Compound & Symmetry & Functional & Result \\
\hline
tetragonal FNbO$_3$Rb$_2$ & I4mm & r²SCAN & E(VB) − E(VB−1) 0.74 eV \\
orthorhombic LaCm$_3$O$_4$Cl$_4$ & Amm2 & r²SCAN & m$_e$* 1.80 m_0 \\
Tb$_{2}$RuB$_{6}$ & Pbam, #55 & r²SCAN & mean atomic volume 10.8 Å^3/atom \\
rhombohedral CuMg$_3$Zn$_8$ & R3m & r²SCAN & formation energy per atom -0.10 eV atom⁻¹ \\
monoclinic As$_3$GeS$_2$Y$_6$ & C2/m & r²SCAN & imaginary dielectric function ε$_2$ (interband only) at 3 eV 8.4; imaginary dielectric function ε$_2$ (interband only) at 5 eV 8.0 \\
trigonal BaGeO$_6$Te & P-31c & r²SCAN & absolute value of the nuclear quadrupole coupling constant of oxygen 6.27 MHz; highest zero-field quadrupole resonance frequency of the O nuclei 1.72 MHz \\
Cs2Bi2PaTe6 & C2/m & HSE & calculated minimum direct band gap 2.31 eV \\
Mn6VO12 & R-3 & r2SCAN+U & total magnetic moment per atom 1.21 μB per atom \\